orthorhombic Li3Ti3Ta5Co8Si8 (Amm2); r²SCAN; bulk modulus K: 193 GPa